According to DFT (r2SCAN), RhFeTi$_2$Sb$_2$ [R3m, rhombohedral] has a second-order elastic constant C$_{11}$ of 202 GPa, a second-order elastic constant C$_{12}$ of 85.9 GPa, a second-order elastic constant C$_{13}$ of 82.2 GPa, a second-order elastic constant C$_{33}$ of 213 GPa, a second-order elastic constant C$_{44}$ of 64.1 GPa and a second-order elastic constant C$_{14}$ of -3.0 GPa.

At the DFT (r2SCAN) level, Bi$_2$InPd$_8$ [Immm, orthorhombic] shows a second-order elastic constant C$_{11}$ of 160 GPa, a second-order elastic constant C$_{12}$ of 120 GPa, a second-order elastic constant C$_{13}$ of 122 GPa, a second-order elastic constant C$_{22}$ of 179 GPa, a second-order elastic constant C$_{23}$ of 119 GPa and a second-order elastic constant C$_{33}$ of 169 GPa.

According to DFT (r2SCAN), Cu2InAlSe2S2 [P1] has a second-order elastic constant C$_{24}$ of -1.3 GPa, a second-order elastic constant C$_{25}$ of 0.1 GPa, a second-order elastic constant C$_{26}$ of -0.7 GPa, a second-order elastic constant C$_{34}$ of -1.3 GPa, a second-order elastic constant C$_{35}$ of 0.2 GPa and a second-order elastic constant C$_{36}$ of 0.0 GPa.

At the DFT (r2SCAN) level, AlCuSc$_2$ [P4/mmm, tetragonal] shows a second-order elastic constant C$_{11}$ of 130 GPa, a second-order elastic constant C$_{12}$ of 57.8 GPa, a second-order elastic constant C$_{13}$ of 73.0 GPa, a second-order elastic constant C$_{33}$ of 121 GPa, a second-order elastic constant C$_{44}$ of 74.6 GPa and a second-order elastic constant C$_{66}$ of 69.0 GPa.